Calculated properties

We ran r²SCAN+rVV10 on C24H16Cu4N30 [P-1] and found that its mh* (∥ layers) is 22 m_e, its DOS effective mass m*_DOS (holes) is 7.5 m_e, its Nv at 300 K is 5.2e+20 cm⁻³, its VB1–VB2 splitting in the spin channel of the VBM is 0.23 eV and its E_VBM − E_VBM(opposite spin) is 0.26 eV.

We ran r²SCAN+rVV10 on CuCd2Cl6 [C2/m] and found that its mh* (∥ layers) is 1.4 m_e, its DOS effective mass m*_DOS (holes) is 2.4 m_e, its Nv at 300 K is 9.4e+19 cm⁻³, its VB1–VB2 splitting in the spin channel of the VBM is 0.99 eV and its E_VBM − E_VBM(opposite spin) is 0.42 eV.

We ran r²SCAN+U+rVV10 on C14H28CoNa2O20 [P-1] and found that its mh* (∥ layers) is 5.1 m_e, its DOS effective mass m*_DOS (holes) is 5.6 m_e, its Nv at 300 K is 3.3e+20 cm⁻³, its VB1–VB2 splitting in the spin channel of the VBM is 0.10 eV and its E_VBM − E_VBM(opposite spin) is 0.04 eV.

We ran r²SCAN+U+rVV10 on MnSnF4 [C2] and found that its mh* (∥ layers) is 3.6 m_e, its DOS effective mass m*_DOS (holes) is 4.9 m_e, its Nv at 300 K is 2.7e+20 cm⁻³, its VB1–VB2 splitting in the spin channel of the VBM is 0.05 eV and its E_VBM − E_VBM(opposite spin) is 0.07 eV.

When GdCrI6 [C2] is calculated with r²SCAN+U+rVV10, the mh* (∥ layers) is 2.4 m_e, the DOS effective mass m*_DOS (holes) is 1.5 m_e, the Nv at 300 K is 4.7e+19 cm⁻³, the VB1–VB2 splitting in the spin channel of the VBM is 0.01 eV and the E_VBM − E_VBM(opposite spin) is 0.11 eV.

When C6H10Cl2CuN14 [P21/c] is calculated with r²SCAN+rVV10, the mh* (∥ layers) is 1.1 m_e, the DOS effective mass m*_DOS (holes) is 1.3 m_e, the Nv at 300 K is 3.8e+19 cm⁻³, the VB1–VB2 splitting in the spin channel of the VBM is 0.30 eV and the E_VBM − E_VBM(opposite spin) is 0.33 eV.

When ordered ScBr1.5Cl0.5 [C2/m] is calculated with r²SCAN+rVV10, the mh* (∥ layers) is 4.6 m_e, the DOS effective mass m*_DOS (holes) is 3.2 m_e, the Nv at 300 K is 1.4e+20 cm⁻³, the VB1–VB2 splitting in the spin channel of the VBM is 0.04 eV and the E_VBM − E_VBM(opposite spin) is 0.11 eV.

We ran r²SCAN+U+rVV10 on LiMoBr6 [C2/m] and found that its mh* (∥ layers) is 2.6 m_e, its DOS effective mass m*_DOS (holes) is 4.5 m_e, its Nv at 300 K is 2.4e+20 cm⁻³, its VB1–VB2 splitting in the spin channel of the VBM is 0.00 eV and its E_VBM − E_VBM(opposite spin) is 0.10 eV.

When CrRhBr6 [C2] is calculated with r²SCAN+U+rVV10, the mh* (∥ layers) is 3.8 m_e, the DOS effective mass m*_DOS (holes) is 2.2 m_e, the Nv at 300 K is 8.4e+19 cm⁻³, the VB1–VB2 splitting in the spin channel of the VBM is 0.18 eV and the E_VBM − E_VBM(opposite spin) is 0.05 eV.

When NaUBr4 [C2/m] is calculated with r²SCAN+rVV10, the mh* (∥ layers) is 5.3 m_e, the DOS effective mass m*_DOS (holes) is 9.2 m_e, the Nv at 300 K is 7e+20 cm⁻³, the VB1–VB2 splitting in the spin channel of the VBM is 0.00 eV and the E_VBM − E_VBM(opposite spin) is 2.81 eV.

We ran r²SCAN+rVV10 on C6H10MnN8O [P-1] and found that its mh* (∥ layers) is 2.1 m_e, its DOS effective mass m*_DOS (holes) is 3.9 m_e, its Nv at 300 K is 2e+20 cm⁻³, its VB1–VB2 splitting in the spin channel of the VBM is 0.20 eV and its E_VBM − E_VBM(opposite spin) is 0.12 eV.

When Mg2ScCl6 [P-1] is calculated with r²SCAN+rVV10, the mh* (∥ layers) is 6.9 m_e, the DOS effective mass m*_DOS (holes) is 5.2 m_e, the Nv at 300 K is 3e+20 cm⁻³ and the VB1–VB2 splitting in the spin channel of the VBM is 0.45 eV.

When KVBr4 [P-1] is calculated with r²SCAN+U+rVV10, the mh* (∥ layers) is 2.3 m_e, the DOS effective mass m*_DOS (holes) is 2.6 m_e, the Nv at 300 K is 1.1e+20 cm⁻³, the VB1–VB2 splitting in the spin channel of the VBM is 0.21 eV and the E_VBM − E_VBM(opposite spin) is 0.31 eV.

When MgFeBr4 [C2/m] is calculated with r²SCAN+U+rVV10, the mh* (∥ layers) is 2.8 m_e, the DOS effective mass m*_DOS (holes) is 5.3 m_e, the Nv at 300 K is 3.1e+20 cm⁻³, the VB1–VB2 splitting in the spin channel of the VBM is 0.00 eV and the E_VBM − E_VBM(opposite spin) is 0.04 eV.